compound & symmetry & method & volume [A^3/atom] \\
\hline
NiPd$_{4}$In & Cmmm & GGA-PBEsol & 14.6 \\